Computed values

We ran PET-OMat-S (machine-learned potential) on Ga3AlSb2As2 in Fmm2 (remark: without LO-TO splitting) and found that its maximum zone-center phonon frequency (no LO-TO splitting) is 316 cm⁻¹.

When NaRbSeO4 in I-4 is calculated with DFT-HSE06, the calculated bandgap is 5.8 eV.

When MgLu₂RhO₆ in R3̄, No. 148 is calculated with SevenNet-l3i5 (machine-learned potential), the volume per atom is 12 Å^3/atom.

When IrPS in Pmn2₁, No. 31 is calculated with r²SCAN-L, the volume per atom is 16 Å^3/atom.

We ran PET-MAD-S 1.6 (machine-learned potential) on PdPt₃Ag₄ in C222, No. 21 and found that its volume per atom is 16 Å^3/atom.

When Hf₄AlB₂Te in P6̄m2, No. 187 is calculated with DFT-PBEsol, the lowest optical-branch frequency at the BZ center (negative for an imaginary mode) is 58.03 cm⁻¹.

We ran PET-MAD-S 1.6 (machine-learned potential) on ordered SrSe₁.₅S₁.₅ in P1, No. 1 and found that its VRH shear modulus G is 11.00 GPa, its Young's modulus E in the Hill approximation is 29.71 GPa, its maximum zone-centre vibrational frequency of the computational cell is 372.2 cm⁻¹, its energy of mixing ΔE_mix (reference states: SrSe₃ and SrS₃, both in space group Pc) is 4.539 meV per atom, its Poisson's ratio (Voigt–Reuss–Hill average) is 0.351 and its longitudinal wave speed cL in a polycrystal is 3.488 km s⁻¹.

When MgTiRhAl in F4̄3m, No. 216 is calculated with MS1, the volume per atom is 15 Å^3/atom.